Simulation summary

1. α-cristobalite SiO2(101) with 4.9 single silanols per nm², reaction O-H* + SiH(NMe2)3 → O-Si(NMe2)3* + H2 (first ligand exchange), 1.63 nm² cell: ωB97M-V//r2SCAN+rVV10 with a CCSD(T) cluster correction (remark: r2SCAN+rVV10 missed its lab check on barriers) transition-state energy relative to the adsorbed state 2.01 eV, transition-state energy relative to the separated reactants 1.02 eV, reverse reaction barrier relative to the adsorbed product state 2.99 eV, ΔE‡_overall, largest rise from any state to a subsequent one, desorption step included 2.01 eV
2. H/Si(001)-(2×1) with ε∥ = −3.0%, reaction H* + H* → H2(g) (recombinative desorption) at neighbouring atoms of two dimers in one row (Si-H and Si-H), 2.22 nm² cell: r2SCAN+rVV10 (remark: this method missed its lab check on barriers) barrier height 2.34 eV, reverse reaction barrier relative to the adsorbed product state 0.03 eV, ΔE‡_overall, largest rise from any state to a subsequent one, desorption step included 2.35 eV
3. Ru(0001) with 1.0 O per nm² on its terrace, etch step *RuO3 + *O → RuO4(g) (the Ru is an adatom, and takes O from the terrace), 1.01 nm² cell: r2SCAN+rVV10 (remark: not checked against measurements; a higher saddle may lie on the way; the saddle may be that of another motion) activation energy barrier 0.99 eV, max_(i<j) (Ej − Ei) along the reaction path, including desorption 6.23 eV
4. a-InGaZnO4 (6.9 OH/nm²), reaction O-GaCl2* + H2O → O-GaCl(OH)* + HCl (co-reactant's ligand exchange; following O-H* + GaCl3 → O-GaCl2* + HCl; the grafted Ga is bonded to one O and one OH of the surface), 1.16 nm² cell: RPBE//r2SCAN+rVV10 (remark: r2SCAN+rVV10 missed its lab check on barriers; one patch of a glass that a learned potential made; the barrier may be largely the molecule's release from another site) transition-state energy above the adsorbed reactants 0.95 eV, transition-state energy relative to the separated reactants 0.73 eV, reverse barrier height measured from the adsorbed product state 0.06 eV, effective activation barrier E_eff (maximum height of any state above any preceding state, desorption included) 0.95 eV
5. otherwise Cl-covered Si(001)-2×1 with rebonded SB steps, reaction Cl* + H* → HCl(g) (recombinative desorption) at two neighbouring rebonded atoms at a step's foot (Si-Cl and Ge-H), 4.73 nm² cell: HSE06-D3(BJ)//r2SCAN+rVV10 (remark: r2SCAN+rVV10 missed its lab check on barriers; the saddle may be that of another motion) barrier height 2.35 eV, reverse reaction barrier relative to the adsorbed product state 0.06 eV, ΔE‡_overall, largest rise from any state to a subsequent one, desorption step included 2.82 eV
6. NH2/NH-terminated amorphous Si3N4 (4.3 NH2/nm², 4.3 NH/nm²), reaction OctPO3H2 → C8H18O3P* + H* (by O-H scission, opening one of the surface's Si-N bonds; OctPO3H2 = octylphosphonic acid), 2.33 nm² cell: ωB97M-V//r2SCAN+rVV10 (remark: r2SCAN+rVV10 missed its lab check on barriers; a higher saddle may lie on the way; its edge-sharing tetrahedra may be unusually reactive; one patch of a glass that a learned potential made; the slab has a lower form) ΔE‡ (from the adsorbed state) 0.05 eV, transition-state energy relative to the separated reactants -1.76 eV, largest barrier from any local minimum along the path 0.22 eV
7. amorphous form of AlOF, ligand transfer F* + AlCl(CH3)2 → Cl* + AlF(CH3)2, which hands Cl to a top Al atom (originally bonded to 4 F and 2 O), 1.39 nm² cell: ωB97M-V//r2SCAN+rVV10 (remark: r2SCAN+rVV10 missed its lab check on barriers; a higher saddle may lie on the way; a lower path may exist; one site of one small amorphous model; the barrier may be largely the molecule's release from another site; the starting site has a lower form) ΔE‡ relative to the adsorbed state 1.68 eV, transition-state energy relative to the separated reactants 0.00 eV, activation energy of the reverse reaction, measured from the adsorbed products 1.96 eV, max_(i<j) (Ej − Ei) along the reaction path, including desorption 2.17 eV
8. bare TiN(100), reaction SiH3(NSi2H6) → SiH3* + NSi2H6*, 1.16 nm² cell: optB88-vdW//r2SCAN+rVV10 (remark: r2SCAN+rVV10 missed its lab check on barriers; from a constrained structure, not a true saddle) ΔE‡ (from the adsorbed state) 0.00 eV, transition-state energy relative to the separated reactants -1.60 eV
9. amorphous HfO2 with 6.7 OH per nm², reaction O-H* + B2H6 → O-B2H5* + H2, 1.19 nm² cell: rev-vdW-DF2//r2SCAN+rVV10 (remark: r2SCAN+rVV10 missed its lab check on barriers; a lower path may exist; one patch of a glass that a learned potential made; other bonds change too) ΔE‡ (from the adsorbed state) 0.71 eV, transition-state energy relative to the separated reactants 0.23 eV, largest barrier from any local minimum along the path 1.04 eV
10. H-terminated Ge(100)-(2×1) with one H per dimer atom, reaction Ge-H* + SiMe3(NMe2) → Ge-NMe2* + SiHMe3 (ligand's swap with surface hydrogen), 1.28 nm² cell: HSE06-D3(BJ)//r2SCAN+rVV10 (remark: not checked against measurements) transition-state energy relative to the adsorbed state 1.56 eV, transition-state energy relative to the separated reactants 1.00 eV, reverse reaction barrier relative to the adsorbed product state 1.08 eV, ΔE‡_overall, largest rise from any state to a subsequent one, desorption step included 1.56 eV
11. clean Mo(110), reaction Mo(NMe2)4 → C8H23MoN4* + H* (by C-H scission; Mo(NMe2)4 = tetrakis(dimethylamido)molybdenum), 1.12 nm² cell: optB88-vdW//r2SCAN+rVV10 (remark: r2SCAN+rVV10 missed its lab check on barriers; other bonds change too; the adsorbed molecule has a nearly broken bond) ΔE‡ (from the adsorbed state) 0.45 eV
12. amorphous Al2O3, reaction Al-O + HF → Al-F + H-O of one molecule with one Al-O bond, at the bond with the lowest transition state found: r2SCAN+rVV10 (remark: barely checked against measurements; a learned potential made the glass; probably about 0.2 eV too low, to judge by coupled cluster on molecules; the search is unsure in glasses with a metal; the molecule may have easier ways to react; includes the molecule's move from another atom, where it may react more easily) activation energy relative to the molecule's lowest-energy state next to the bond 0.05 eV
13. Ir(111) with 3.9×10¹⁴ Cl/cm² on its terrace, etch step *IrCl3 + *Cl → IrCl4(g) (the Ir is an adatom, and takes Cl from the terrace), 1.02 nm² cell: RPBE//r2SCAN+rVV10 (remark: not checked against measurements) activation energy barrier 0.49 eV, activation energy of the reverse reaction, measured from the adsorbed products 0.06 eV
14. Cu2O(100) surface bearing 5.6 bridging OH groups per nm², representing the native oxide of copper, reaction O-H* + MoO2Br2 → O-MoOBr2(OH)*, 1.43 nm² cell: HSE06-D3(BJ)//r2SCAN+rVV10 (remark: r2SCAN+rVV10 missed its lab check on barriers; an electron probably moves on adsorption) ΔE‡ (from the adsorbed state) 1.32 eV